First-principles data

## Co6CuAu [P2/m]
DFT-PBEsol results
density of states within about 0.2 eV of the Fermi level: 1.052 states/eV per atom
spin polarisation near the Fermi level: -69.66 %
largest spin moment on one atom: 1.650 μB

## 4H-Ge [P63/mmc]
Tersoff (force field) results
shear modulus (Hill average): 58.08 GPa
Young's modulus (Hill average): 138.8 GPa
elastic constant C11: 156.7 GPa
elastic constant C12: 39.47 GPa
elastic constant C13: 31.26 GPa
elastic constant C33: 164.9 GPa
measured: Ge (Fd-3m): Young's modulus 130 GPa; Ge (diamond cubic, Fd-3m): shear modulus 52 GPa (300 K, square root of c44(c11-c12)/2 from single-crystal constants)

## Na2CuSbS4 [Amm2], +1.5% biaxial strain in the (001) plane
DFT-r2SCAN results
mean in-plane stress, positive in tension: 0.536 GPa

## Li3SbO4 [I4/mmm]
GW (G₀W₀@r²SCAN) results
calculated band gap: 4.2 eV

## Mg2MnN3 [P-1]
PBEsol+DMFT results
largest lasting moment of a d shell in the paramagnet: 0.789 μB
largest instantaneous moment of a d shell: 1.952 μB
mass enhancement of the quasiparticles: 2.092

## MgScInSiO6 [R3]
DFT-PBEsol results
formation energy: -2.7 eV per atom

## Cr3C2 [Cmcm]
DFT-PBEsol results
lattice constant a: 2.787 Å
lattice constant b: 9.113 Å
lattice constant c: 6.833 Å
density: 6.891 g/cm³
mean distance to the nearest neighbour: 1.947 Å
measured: Cr3C2 (Pnma): density 6.68 g/cm³ (288 to 298 K)

## Pd5PbAs [P4/mmm], (001)-plane biaxial strain: -2.4%, cell clamped out of plane
DFT-r2SCAN results
remark: doubtful
density of states within about 0.2 eV of the Fermi level: 0.373 states/eV per atom
energy relative to the unstrained cell: 22.02 meV/atom

## ZrIn6 [Fm-3m]
DFT-r2SCAN results
density of states within about 0.2 eV of the Fermi level: 0.497 states/eV per atom

## VPdPt [Fmm2]
DFT-HSE06 results
calculated band gap: 0.0 eV

## MgAg3 [Pmmn]
EAM (force field) results
lowest optical phonon at the zone centre (negative if imaginary): 59.39 cm⁻¹

## W2Fe6SiGe3 [I4mm], ε_biax = +2.4% in the (001) plane
vdW-DF-cx results
density of states within about 0.4 eV of the Fermi level: 0.706 states/eV per atom